First-principles data

| Formula | Symmetry | Method | Surface energy [J/m²] |
|---|---|---|---|
| C₅H₄(100) | I4̄2m, no. 121 | r2SCAN+rVV10 | 0.19 |